Simulation summary

Sn4Se3Te [Pm, monoclinic]; LDA; effective mass of electrons 0.20 m_e
MgNa2SnSe4 [I-4, tetragonal]; MGGAC; effective mass of electrons 0.39 m_e
CdTiN2 [I-42d], on the lattice of ZnTiN2; r2SCAN; effective mass of electrons 0.51 m_e
Li5PSe [P4/mmm, tetragonal]; vdW-DF3-opt2; effective mass of electrons 0.47 m_e
CdZnSe2 [P3m1, trigonal]; LDA; effective mass of electrons 0.08 m_e
S (elemental sulfur) [P2_1/c, monoclinic], 2 GPa; rev-vdW-DF2 (remark: doubtful); effective mass of electrons 1.40 m_e
BaGa2Te4 [Cccm, orthorhombic]; PBEsol; effective mass of electrons 0.22 m_e
MgLi2SiS4 [Aem2, orthorhombic]; r2SCAN (remark: doubtful: the gap is so narrow that the bands may be inverted); effective mass of electrons 0.46 m_e
γ-Si3N4 [Fd-3m]; GFN1-xTB (tight binding); effective mass of electrons 1.06 m_e; vs experiment: Si3N4 (amorphous): electron mass = 0.5 m_e (film, approximate value)
K2NiF4-type Ba2ZrO4, +4.5% shear, axes [001] and [100]; LDA (remark: doubtful); effective mass of electrons 0.49 m_e
LiLuNiPb [F-43m, cubic], (001) in-plane biaxial strain of +1%; LDA (remark: doubtful: the gap is so narrow that the bands may be inverted); effective mass of electrons 0.64 m_e
MnRh2S4 [Fd-3m]; r2SCAN; effective mass of electrons 0.41 m_e
GaSeBr7 [Pc, monoclinic], under uniaxial strain of +2% in the [100] direction; rev-vdW-DF2; effective mass of electrons 2.17 m_e
BiAsS4 [I-4, tetragonal]; SCAN+rVV10 (remark: doubtful: it relaxed to a cell whose proportions differ from the given one's by over 8%); effective mass of electrons 0.62 m_e
AgInSe2 [P42/m], +1% uniaxial strain along [100], other dimensions held; HLE17; effective mass of electrons 0.56 m_e
Mg5ZnSSe5 [R3, rhombohedral]; LDA; effective mass of electrons 0.18 m_e
RbKZnS [F-43m, cubic]; r2SCAN; effective mass of electrons 0.44 m_e
HgCd3S4 [R3m, rhombohedral], with the lattice vectors of HgZn3S4; PBEsol; effective mass of electrons 0.09 m_e
CdZn5S6 [R3, rhombohedral], under uniaxial strain of +4.5% in the [11-20] direction; SOGGA; effective mass of electrons 0.15 m_e
CaClI [C2/m, monoclinic]; r2SCAN+rVV10 (remark: doubtful); effective mass of electrons 0.77 m_e
C12H12N2Se2 [P-1, triclinic], 3 GPa; r2SCAN+D3(BJ); effective mass of electrons 1.57 m_e
Sn3PtS7Te [R3m, rhombohedral], under uniaxial strain of +3% in the [0001] direction; PBEsol (remark: doubtful); effective mass of electrons 0.96 m_e
PbZnTe2 [R3m, rhombohedral]; SG4 (remark: doubtful); effective mass of electrons 0.19 m_e
M-type LuTaO4 [C2/c]; PBEsol; effective mass of electrons 1.52 m_e